Calculated properties

r2SCAN+rVV10 predicts that YAuBi2 (P4/nmm) has a resistivity times mean free path along worst axis of 29.0 ×10⁻¹⁶ Ω m².
r2SCAN gives Sc₆P₅ (C2/m, No. 12) a resistivity times mean free path along worst axis of 37.5 ×10⁻¹⁶ Ω m².
r2SCAN predicts that BaCa2Zn6 (P6/mmm) has a resistivity times mean free path along worst axis of 15.1 ×10⁻¹⁶ Ω m².
r2SCAN predicts that In₂Pt₃Ge (Cmcm, No. 63) has a resistivity times mean free path along worst axis of 20.1 ×10⁻¹⁶ Ω m².
r2SCAN predicts that CrMo₃B₄ (Amm2, No. 38) has a resistivity times mean free path along worst axis of 12.7 ×10⁻¹⁶ Ω m² and a spin polarisation of current of -33 %.
r2SCAN gives In₃Sc₇N₂ (Cmmm, No. 65) a resistivity times mean free path along worst axis of 39.7 ×10⁻¹⁶ Ω m².
r2SCAN predicts that LaCoSn3 (Cmmm) has a resistivity times mean free path along worst axis of 65.5 ×10⁻¹⁶ Ω m² and a spin polarisation of current of 31 %.
r2SCAN predicts that Mg2InN (P63/mmc) has a resistivity times mean free path along worst axis of 54.9 ×10⁻¹⁶ Ω m².
r2SCAN+rVV10 gives NiTa₂TeSe₄ (Cmcm, No. 63) a resistivity times mean free path along worst axis of 350 ×10⁻¹⁶ Ω m².
r2SCAN gives PtPd₃La₂Si₄ (P4̄m2, No. 115) a resistivity times mean free path along worst axis of 32.6 ×10⁻¹⁶ Ω m².
r2SCAN predicts that LiOsO4 (P2/c) has a resistivity times mean free path along worst axis of 160 ×10⁻¹⁶ Ω m².
r2SCAN gives BiPd₂La₅ (I4/mcm, No. 140) a resistivity times mean free path along worst axis of 38.1 ×10⁻¹⁶ Ω m² and a spin polarisation of current of -3 %.
r2SCAN gives ZnAu₄Mg₂Sr (R3̄m, No. 166) a resistivity times mean free path along worst axis of 31.9 ×10⁻¹⁶ Ω m².
r2SCAN predicts that Ga₂IrRuCa (P4/nmm, No. 129) has a resistivity times mean free path along worst axis of 31.9 ×10⁻¹⁶ Ω m² and a spin polarisation of current of 20 %.
r2SCAN gives Tc₂RaP₂ (I4/mmm, No. 139) a resistivity times mean free path along worst axis of 58.6 ×10⁻¹⁶ Ω m² and a spin polarisation of current of -12 %.
r2SCAN gives YbPdGa (Pnma) a resistivity times mean free path along worst axis of 25.2 ×10⁻¹⁶ Ω m².